First-principles data

According to DFT (PBE), CoSi in No. 225 has a mean density of states in a window of roughly ±0.2 eV centred on E_F of 0.772 states/eV per atom and an energy relative to the P213 phase of 703.7 meV/atom.